Within PET-MAD (a learned potential), the migration pathway of tellurium along Si²⁺–O–Si³⁺ (across site 28, Si–O–Si = 144°) in Si(110)–SiO<sub>2</sub> interface model C subjected to -0.1% strain is found to have an energy change in the hop of 0.585 eV and a migration barrier of 0.997 eV.

O hopping along Si⁰-Si²⁺-O at a Si(001)/SiO2 interface, model B (entry 31: Si-Si 2.34 Å, Si-O-Si 143°) at +4.0% strain was studied in r2SCAN (VASP, relaxed, arrangements: 3, test path: True), where its energy change in the hop equals 5.06 eV and its migration barrier equals 5.21 eV.

As migration along the Si⁰-Sn-O path with Sn replacing Si²⁺ at the Si(001)/SiO<sub>2</sub> interface (model A, entry 32, Si-Si bond length 2.36 Å, Si-O-Si bond angle 142°) was studied in PET-MAD (a learned potential), where its energy change in the hop equals 1.67 eV and its migration barrier equals 2.38 eV.

Within PET-MAD (a learned potential), Tl hopping along O-Y(for Si⁴⁺)-O at a Si(110)/SiO2 interface, model C (around 3: Si-O-Si 123° and 161°) is found to have an energy change in the hop of 2.10 eV and a migration barrier of 2.62 eV.